DFT results

Formula; Space group; Method; Energy of formation [eV/atom]
Co4MnTiGe2; No. 166; DFT-r2SCAN; -0.4